Calculated properties

Task: estimate the PBEsol result for B3 Pd4 (space group #15).
Answer: mean distance from the Pd site to its 5 nearest neighbours 2.270 Å